Calculated properties

AuSr2Sb (space group P4/mmm) by RPA@r2SCAN → energy of formation -0.9 eV/atom